Simulation summary

According to r²SCAN, the (0001) surface of InSbTeSe2 (space group R3m) has a surface formation energy of 0.1 J/m2.
According to r²SCAN, the (110) surface of GeP (space group P42/m) has a surface formation energy of 0.4 J/m2.
According to r²SCAN, the (110) surface of Zn7Pd6 (space group Immm) has a surface formation energy of 1.3 J/m2.
At the r²SCAN level, the (023) surface of Sc2GeO5 (space group C2/c) shows a surface formation energy of 1.2 J/m2.
At the r²SCAN level, the (110) surface of IrSbTe (space group P213) shows a surface formation energy of 1.4 J/m2.
At the r²SCAN level, the (411) surface of Mg4P6ON12 (space group I-43m) (remark: may be polar) shows a surface formation energy of 2.2 J/m2.
At the GGA-PBEsol level, the (013) surface of HgScHo (space group Pnma) shows a surface formation energy of 1.3 J/m2.
At the r²SCAN+U level, the (101) surface of WFe2O6 (space group P42/mnm) shows a surface formation energy of 1.1 J/m2.
According to r²SCAN, the (100) surface of Cu2SiTe3 (space group Cmc21) has a surface formation energy of 0.2 J/m2.
According to r²SCAN+rVV10, the (110) surface of Ag2Te17 (space group C2) has a surface formation energy of 0.3 J/m2.
According to r²SCAN, the (11-1) surface of Ni5PdS4 (space group C2) (no spin) has a surface formation energy of 0.7 J/m2.
According to r²SCAN, the (100) surface of Ag2AsS3 (space group Cm) (remark: may be polar) has a surface formation energy of 0.2 J/m2.
According to r²SCAN, the (112) surface of CuGaGeSiAsP3 (space group P1) (remark: may be polar) has a surface formation energy of 1.1 J/m2.
According to r²SCAN, the (001) surface of YNa2SbO (space group P4/mmm) has a surface formation energy of 0.7 J/m2.
According to r²SCAN, the (3-1-21) surface of GaGePN4 (space group R3) (remark: may be polar) has a surface formation energy of 2.2 J/m2.
At the r²SCAN+rVV10 level, the (21-31) surface of InCd (space group P63/mmc) shows a surface formation energy of 0.6 J/m2.
According to r²SCAN, the (210) surface of Cs8Sb (space group I4/m) (remark: perhaps lowered by a distortion) has a surface formation energy of 0.1 J/m2.
According to r²SCAN, the (100) surface of In4Se3 (space group Pnnm) has a surface formation energy of 0.2 J/m2.
According to r²SCAN, the (110) surface of Tc4MoSi3 (space group Cmcm) has a surface formation energy of 2.3 J/m2.
According to r²SCAN, the (100) surface of GeSb4SiO13B2 (space group P1) has a surface formation energy of 0.4 J/m2.
At the r²SCAN level, the (512) surface of Ta3V5N10 (space group Cmcm) shows a surface formation energy of 2.1 J/m2.
According to r²SCAN, the (10-1) surface of Tl4SiS4 (space group Cc) has a surface formation energy of 0.1 J/m2.
At the r²SCAN+rVV10 level, the (21-31) surface of ZrY3O6 (space group R-3) (remark: may be polar) shows a surface formation energy of 1.3 J/m2.
According to r²SCAN, the (201) surface of Ni28Nb4Ta5 (space group C2/m) (non-spin-polarized) has a surface formation energy of 2.9 J/m2.
At the r²SCAN level, the (0001) surface of LaNa6Sb3 (space group R-3m) (remark: may be polar) shows a surface formation energy of 0.5 J/m2.
At the r²SCAN level, the (11-20) surface of TiPdSn (space group P63mc) shows a surface formation energy of 1.7 J/m2.
At the r²SCAN level, the (10-11) surface of PdAg (space group P63/mmc) shows a surface formation energy of 1.3 J/m2.
According to r²SCAN+rVV10, the (100) surface of BiAg2Li4Sb (space group P-4m2) has a surface formation energy of 0.6 J/m2.
At the r²SCAN level, the (001) surface of Be3Zn5Te8 (space group P-4) shows a surface formation energy of 0.5 J/m2.
At the r²SCAN level, the (02-21) surface of ScAcO3 (space group R-3c) shows a surface formation energy of 1.4 J/m2.
At the r²SCAN level, the (10-10) surface of Pb2PtNi (space group P-3m1) (non-spin-polarized) shows a surface formation energy of 0.8 J/m2.
At the r²SCAN+rVV10 level, the (211) surface of Re4Ta2B3 (space group Ima2) shows a surface formation energy of 3.4 J/m2.